DFT results

When the band of the skeletal bend at CH bonded to two C and Hf (mixed with the bend of CH bonded to two C and Hf; the higher in wavenumber of 2 such; 3 modes per cell) at the reacting site after the step O-Hf(C5H5)2Cl* + H2O → O-Hf(C5H5)2(OH)* + HCl (earlier: HfCp2Cl2 binds at O-H and loses Cl as HCl) on OH-terminated α-cristobalite SiO2(101) with 4.9 single Si-OH groups per nm² (1.6 nm² surface cell) is calculated with r2SCAN+rVV10 (remark: the product may have lower forms), the participation of the named motion in the band is 52 %.
When the band of the twist of NH2 bonded to Hf and Si (mixed with the rock of NH2 bonded to Hf and Si; the 3rd highest in wavenumber of 3 such; one mode per cell) at the reacting site after the step N-H* + HfBr4 → N-HfBr3* + HBr on (0001) surface of β-Si3N4 bearing 6.0 NH2 and 6.0 NH per square nanometer (1.5 nm² surface cell) is calculated with r2SCAN+rVV10 (remark: the product may have lower forms; less sure, as it couples to atoms that were held), the participation of the named motion in the band is 40 %.
We ran r2SCAN+rVV10 on the band of the rock of CH3 bonded to C (mixed with the wag of CH2 bonded to C and three Mo; C-C stretch of CH3 bonded to C; the higher in wavenumber of 2 such; one mode per cell) at the reacting site before the step Et* → CH2=CH2* + H* (earlier: Et is adsorbed alone) on bare (110)-oriented Mo (1.1 nm² surface cell) and found that its participation of the named motion in the band is 52 %.
We ran r2SCAN+rVV10 on the band of the bend of OH bonded to Ga (mixed with the rock of CH3 bonded to Si; one mode per cell) at the reacting site after the step O-H* + SiMe3(NMe2) → O-SiMe3* + HNMe2 on a-InGaZnO4 (6.9 OH/nm²) (1.2 nm² surface cell) (remark: one small patch, and a learned potential made the glass; the product may have lower forms) and found that its participation of the named motion in the band is 59 %.
We ran r2SCAN+rVV10 on the band of the wag of CH2 bonded to C and Ga (mixed with the rock of CH3 bonded to C; 2 modes per cell) at the reacting site after the step O-H* + GaEt3 → O-GaEt2* + C2H6 on hydroxylated m-HfO2(-111) (2.3 terminal OH and 2.3 μ-OH per nm²) (1.3 nm² surface cell) (remark: the product may have lower forms) and found that its participation of the named motion in the band is 54 %.
When the band of the skeletal bend at CH bonded to two C and Pt (mixed with the skeletal bend at C bonded to three C; the higher in wavenumber of 2 such; one mode per cell) at the reacting site after the step Pt(MeCp)Me3 → Pt(MeCp)Me2* + Me* on bare Ir(111) (1.0 nm² cell) is calculated with r2SCAN+rVV10 (remark: other bonds also changed, which the equation doesn't show; the product may have lower forms), the participation of the named motion in the band is 44 %.
We ran r2SCAN+rVV10 on the band of the bend of CH bonded to two C and Ru (the 4th highest in wavenumber of 5 such; 4 modes per cell) at the reacting site after the step Si-H* + Ru(EtCp)(dmpd) → Si-Ru(EtCp)* + Hdmpd (dmpd = 2,4-dimethylpentadienyl) on Si(100)-(2×1)-H phase with all dimers doubly occupied as H–Si–Si–H (1.2 nm² surface cell) (remark: the product may have lower forms) and found that its participation of the named motion in the band is 77 %.